crystal & space group & system & theory & remark & result \\
\hline
reaction Ru(chd)(CO)2* → Ru(CO)2* + chd* on Al/Ru-terminated RuAl(110) & - & chd: 1,3-cyclohexadiene & optB88-vdW//rev-vdW-DF2 & this method puts whole depositions too far uphill & reaction energy for separately adsorbed reactants and products 0.15 eV \\
amorphous oxide with a metal composition of In:Ga:Zn = 4:1:1 & - & Zn atom (bonded to 5 O at 1.94 to 2.41 Å), non-defective cell, melt-quench realization 5 & LAK on r²SCAN geometries & such values missed their lab check; a learned potential made the glass & ⁶⁷Zn quadrupolar coupling constant C_Q -13.8 MHz \\
pristine Ru(0001) & - & band of the torsion of CH3 bonded to N (mixed with the skeletal bend at N bonded to two C, Hf and Ru; rock of CH3 bonded to N; the higher in wavenumber of 2 such; one mode per cell) at the reacting site after the step Hf(NMe2)4 → Hf(NMe2)3* + NMe2*, cell covering 1.0 square nanometres & PBEsol & not checked against measurements; the product may have lower forms & absolute IR intensity A per cell (E-field perpendicular to the surface) 0.5 km/mol \\
HfN & Fm-3m & in shear on (110) along [1-10], other stresses relaxed & r²SCAN & this method missed its lab check; in r2SCAN an instability sets in before the peak & theoretical shear strength at the first true-stress peak 27.3 GPa; τ_ideal/G 0.103 \\